Computed values

crystal & symmetry & case & method & remark & ΔH$_{f}$ [eV/atom] \\
\hline
Cu$_{3}$ZnSSe$_{3}$ & Pm, #6 & - & PET-OMat-S (machine-learned potential) & - & -0.26 \\
mercury manganese sulfide (HgMnS$_{2}$) & P3m1, #156 & - & WC & not the ground state; doubtful: it includes the strain energy of another functional's geometry & -0.32 \\
SnGe$_{3}$Se$_{4}$ & Cm, #8 & - & DFT (PBE) & doubtful: it includes the strain energy of another functional's geometry & -0.25 \\
ruthenium bismuth oxide (RuBiO$_{3}$) & Pm$\bar{3}$m, #221 & - & LAK & doubtful: it includes the strain energy of another functional's geometry & -0.91 \\
Na2CoO2F & P-3m1 & - & PBE+U & - & -2.00 \\
lithium silver manganese oxide (Li$_{2}$AgMnO$_{3}$) & P4$_{2}$/mnm, #136 & - & PBE+U & - & -1.60 \\
In$_{3}$As$_{2}$Sb & Cm, #8 & Cm-ordered, unlike-pair fraction 44% & AM05 & doubtful: it includes the strain energy of another functional's geometry & -0.15 \\
Ba2ZrTiO6 & Fm-3m & - & DFT (PBE) & - & -3.22 \\